First-principles data

We ran hybrid DFT (HSE06) on monoclinic tin platinum sulfide SnPt3S8 (C2/m, #12) and found that its calculated minimum direct energy gap is 1.860 eV.